Simulation summary

## In dangling bond (backed by two As and one O) with added H near the interface of HfO2 on In-terminated InAs(001), 0.2 Å into the InAs from interface 1, the upper cation-terminated (001) face of InAs against HfO2
HSE06 results
remark: one site in one model; shallow levels aren't counted; a lower structure may be missing
stable charge state across the InAs band gap: 0.00 e

## In on As's site near the interface of Al2O3 on In-terminated InAs(001), 5.1 Å into the InAs from interface 1, the upper cation-terminated (001) face of InAs against Al2O3, at a site bonded to 4 In
TASK results
remark: one site in one model; shallow levels aren't counted; a stable charge may be missing
stable charge state across the InAs band gap: -1 e